First-principles data

Na4TeO5 [P-1], -3.6% biaxial strain in the (100) plane
functional: PBE
conduction-band effective mass: 0.44 m0

vacancy-ordered double perovskite Rb$_{2}$SnBr$_{6}$, biaxial ε$_{∥}$ = -0.75%, (001) plane
functional: PBEsol
conduction-band effective mass: 0.29 m0

HfMoO$_{5}$ [No. 31]
functional: PBE
conduction-band effective mass: 1.12 m0

HfGePbO$_{6}$ [No. 3]
functional: PBEsol
conduction-band effective mass: 1.30 m0

TiWO$_{5}$ [No. 9], biaxial ε$_{∥}$ = +0.8%, (100) plane
functional: PBE+U
conduction-band effective mass: 1.32 m0

ScAl$_{3}$O$_{6}$ [No. 8], biaxial ε$_{∥}$ = +2.4%, (100) plane
functional: mBJ
remark: doubtful
conduction-band effective mass: 2.12 m0

vacancy-ordered double perovskite Cs$_{2}$SnCl$_{6}$
functional: GLLB-SC
conduction-band effective mass: 0.86 m0

Li$_{2}$TaNbO$_{6}$ [No. 146]
functional: GLLB-SC
remark: doubtful
conduction-band effective mass: 1.56 m0

ordered AlP$_{0.2}$As$_{0.8}$ [No. 160]
functional: vdW-DF-cx
conduction-band effective mass: 0.32 m0

YSc$_{2}$InN$_{4}$ [No. 10], uniaxial strain ∥ [001]: +1%
functional: r²SCAN
conduction-band effective mass: 0.33 m0

BiSbS$_{3}$, sheet
functional: PBE
conduction-band effective mass: 0.15 m0

Li2ScInI6 [Fm-3m]
functional: PBE
remark: doubtful
conduction-band effective mass: 0.89 m0